crystal & space group & case & functional & remark & result & expt. \\
\hline
Cs1 O8 P2 Sb1 & No. 147 & +0.8% uniaxial deformation along [0001] & MACE-MPA-0 (machine-learned potential) & - & energy difference ΔE with respect to the unstrained lattice 0.144 meV atom⁻¹; applied uniaxial stress (σ > 0 for tension) 0.354 GPa & - \\
Ge1 Hf1 O4 & No. 65 & +3% biaxial strain in (001), no Poisson relaxation & MS2 & - & calculated band-gap energy 1.81 eV & - \\
Mo1 N2 W1 & No. 44 & biaxially strained by +3.6% in the (001) plane & PBE & - & V/N 10.8 Å^3/atom & - \\
Al3 Cu2 & No. 164 & - & MACE-MPA-0 (machine-learned potential) & - & V/N 14.8 Å^3/atom & - \\
Fe1 Ni1 O2 & No. 123 & - & r²SCAN+rVV10 & - & net spin moment 1.50 μB per atom & - \\
Mg1 O6 Sn2 Zn1 & No. 146 & biaxially strained by +1.2% in the (0001) plane & PBEsol & - & lattice constant a 5.355 Å; c 13.96 Å; density ρ 6.078 g/cm3; mean nearest-neighbour distance 2.049 Å; min. Zn–1NN distance 2.044 Å; longest Zn bond length in the first coordination shell 2.044 Å & - \\
diamond cubic Si & No. 227 & - & PBE & - & calculated band-gap energy 0.61 eV & band gap 1.12 eV (diamond structure) \\
alabandite (MnS) & - & - & HSE06 & not the ground state & net spin moment 2.50 μB per atom & - \\
Pt3 Te2 & - & nanosheet, +1% in-plane biaxial strain & PBE & - & lowest zone-centre optic mode frequency (negative when imaginary) -34.83 1/cm & - \\
Al2 Ga1 In3 Se6 & - & nanosheet, uniaxial strain of +2.25% parallel to the shortest primitive vector, no Poisson relaxation & LDA & doubtful & CBM depth below vacuum 4.90 eV & - \\
Co2 Fe3 Pd2 & No. 160 & -3.6% uniaxial deformation along [0001] & PBEsol & - & DOS near E$_{F}$ (about ±0.2 eV) 1.099 states/eV per atom; spin polarization around the Fermi energy -69.60 %; highest spin moment of any atom 2.709 μB & - \\
Hf1 N4 Nb2 V1 & No. 10 & - & LDA & - & density ρ 9.703 g/cm3; mean nearest-neighbour distance 2.135 Å; lattice constant a 5.258 Å; lattice parameter b 3.050 Å; c 5.334 Å; angle β between the conventional lattice vectors a and c 109.4 deg & - \\
cubic Laves phase Au$_{2}$Pb & - & biaxially strained by -1.6% in the (001) plane & PBEsol & doubtful: the k-mesh, or the interpolation on it, may be too coarse & energy difference ΔE with respect to the unstrained lattice 4.644 meV atom⁻¹; average of the two in-plane principal stresses (tension taken as positive) -2.248 GPa & - \\
Ce1 La1 Mg2 & No. 225 & - & LDA & - & net spin moment 0.23 μB per atom & - \\
SrCu2S2 & I4/mmm & - & PBEsol & - & elastic stiffness constant C$_{13}$ 53.64 GPa; elastic stiffness constant C$_{33}$ 137.8 GPa; elastic stiffness constant C$_{44}$ 19.18 GPa; VRH Poisson's ratio 0.333; v$_{L}$ (polycrystal) 4.746 km s⁻¹; polycrystalline transverse sound velocity 2.375 km s⁻¹ & - \\
Ce3 O8 Zr1 & No. 12 & - & SevenNet-l3i5 (machine-learned potential) & without LO-TO splitting & highest phonon wavenumber at q = 0 (without LO–TO splitting) 564 1/cm & - \\
Fe5B2Si & I4/mcm & -0.8% biaxial strain in the (001) plane & PBE & - & DOS near E$_{F}$ (about ±0.4 eV) 0.845 states/eV per atom; spin polarization around the Fermi energy -40.23 %; highest spin moment of any atom 2.044 μB; energy difference ΔE with respect to the unstrained lattice 1.303 meV atom⁻¹; average of the two in-plane principal stresses (tension taken as positive) -2.722 GPa & - \\
Ba2ZrTiO6 & Pmm2 & - & rigid-ion Morse (force field) & doubtful & V/N 13.9 Å^3/atom & - \\
Al1 In1 N1 Sb1 & No. 160 & - & LDA & - & formation energy -0.14 eV/atom & - \\
Al4 As3 Sb1 & No. 215 & +1.5% biaxial strain in (001), no Poisson relaxation & PBE & - & mean nearest-neighbour distance 2.548 Å; min. Sb–1NN distance 2.653 Å; longest Sb bond length in the first coordination shell 2.653 Å & - \\
Si8 Ta3 Ti1 & No. 21 & +2.4% uniaxial deformation along [010] & LDA & - & DOS near E$_{F}$ (about ±0.4 eV) 0.317 states/eV per atom & - \\
Ge1 Nb1 O8 Si1 Ti1 & No. 119 & - & PBEsol & - & V/N 10.6 Å^3/atom & - \\
Co1 Fe2 Ni8 Pt1 & No. 38 & -3.6% uniaxial deformation along [001] & PET-OMat-S (machine-learned potential) & - & energy difference ΔE with respect to the unstrained lattice 13.10 meV atom⁻¹; applied uniaxial stress (σ > 0 for tension) -10.92 GPa & - \\
Na2CO3 & P63/mmc & +4.5% biaxial strain in the (0001) plane & r2SCAN & - & effective mass of electrons 0.60 mₑ & - \\